{"compound": "CaZr2Ir2", "space_group": "I4/mmm, no. 139", "method": "r2SCAN", "energy released on H2 uptake [eV per molecule]": 2.03, "first-step H2 uptake by mass [%]": 0.33}
{"compound": "Zr6PtBi2", "space_group": "P-62m", "method": "r2SCAN", "energy released on H2 uptake [eV per molecule]": 1.52, "first-step H2 uptake by mass [%]": 0.37}
{"compound": "Zr8Ru3Zn", "space_group": "P422, no. 89", "method": "r2SCAN", "remark": "the crystal is unstable", "energy released on H2 uptake [eV per molecule]": 2.49}
{"compound": "Zr2Ir", "space_group": "I4/mcm, no. 140", "method": "r2SCAN", "remark": "the crystal is unstable", "energy released on H2 uptake [eV per molecule]": 1.91}
{"compound": "Nb3Au2", "space_group": "I4/mmm, no. 139", "method": "r2SCAN", "energy released on H2 uptake [eV per molecule]": 0.66, "first-step H2 uptake by mass [%]": 0.30}
{"compound": "Y3ZnIn2", "space_group": "P-3m1", "method": "r2SCAN", "remark": "the crystal is unstable", "energy released on H2 uptake [eV per molecule]": 2.40}
{"compound": "Sc6Ni2Ru", "space_group": "Immm", "method": "r2SCAN", "remark": "the crystal is unstable", "energy released on H2 uptake [eV per molecule]": 2.26}
{"compound": "Sc4TiNi5", "space_group": "P4/mmm", "method": "r2SCAN", "remark": "the crystal is unstable", "energy released on H2 uptake [eV per molecule]": 1.97}